1. C20H8F12N2O8Ru2 (space group P-1): r²SCAN+rVV10 11 component of the elastic stiffness tensor in Voigt notation 18.1 GPa, 12 component of the elastic stiffness tensor in Voigt notation 10.0 GPa, 13 component of the elastic stiffness tensor in Voigt notation 7.3 GPa, 22 component of the elastic stiffness tensor in Voigt notation 17.0 GPa, 23 component of the elastic stiffness tensor in Voigt notation 10.4 GPa, 33 component of the elastic stiffness tensor in Voigt notation 40.3 GPa
2. Y3Mo2N6 (space group I4/mmm): r²SCAN average Bader charge of Y 2.02 e, average Bader charge of Mo 1.91 e, average Bader charge of N -1.65 e
3. WAl12 (space group Im-3): r²SCAN interband ε2 at 0.5 eV 82, interband ε2 at 0.75 eV 68, interband ε2 at 1 eV 95, interband ε2 at 1.25 eV 62, interband ε2 at 1.5 eV 56, interband ε2 at 2 eV 45
4. Zr5Hg3 (space group P4/mmm): r²SCAN ρλ along the worst axis 38.1 ×10⁻¹⁶ Ω m², transport spin polarization 4 %